DFT results

Q: What does PBE0-D3(BJ) give for gaseous HfI3?
A: The r(Hf-I) between the central atom and the ligand is 2.665 Å, the intrinsic atomic orbital charge on the central Hf is 0.73 e and the q_Bader(Hf), central atom is 1.67 e.